formula & system & theory & remark & thermodynamically stable charge state with EF at the valence band maximum of amorphous ZrO₂ [e] & stable charge state at the CBM of amorphous ZrO₂ [e] \\
\hline
O_i near the a-ZrO₂/a-Al₂O₃ interface & 5.5 Å into the amorphous Al2O3 from interface 1, bonded to 2 Al + 1 O at charge 0, bonded to 4 Al at charge -2 & HSE06 & one site in one model; shallow levels aren't counted; includes a wider rearrangement of the stack & 0.00 & -2 \\